First-principles data

Q: What does DFT-r2SCAN give for Zn2SnO4 (P4122) with Ta on 6.25% of the Zn sites (1.5×10²¹ cm⁻³) (periodic array of neutral dopants, site beside 6 O, at the undoped r2SCAN lattice, site symmetry 1, no spin-orbit coupling) (remark: not checked against measurements; its carriers are neither clearly free nor bound)?
A: The calculated mean energy of the second-lowest minority-spin impurity band in the gap (above the valence band edge) is 1.79 eV, the calculated bottom of the second-lowest minority-spin impurity band in the gap (above the valence band edge) is 1.39 eV, the calculated top of the second-lowest minority-spin impurity band in the gap (above the valence band edge) is 1.89 eV, the filling of the second-lowest minority-spin impurity band in the gap is 100 %, the share on Ta of the second-lowest minority-spin impurity band in the gap is 6 % and the share on Ta's neighbors of the second-lowest minority-spin impurity band in the gap is 30 %.

Task: estimate the TASK on r²SCAN geometries result for zinc-blende SiC (3C, F-43m) containing 7.6×10²⁰ Zn atoms/cm³ in place of 1.56% of the Si atoms (periodic array of neutral dopants, at the undoped r2SCAN lattice, no spin-orbit coupling) (remark: not checked against measurements; the valence band edge is ill-defined).
Answer: calculated mean energy of the second-lowest minority-spin impurity band in the gap (above the valence band edge) 0.50 eV, calculated bottom of the second-lowest minority-spin impurity band in the gap (above the valence band edge) 0.39 eV, calculated top of the second-lowest minority-spin impurity band in the gap (above the valence band edge) 0.59 eV, filling of the second-lowest minority-spin impurity band in the gap 4 %, share on Zn of the second-lowest minority-spin impurity band in the gap 15 % and share on Zn's neighbors of the second-lowest minority-spin impurity band in the gap 36 %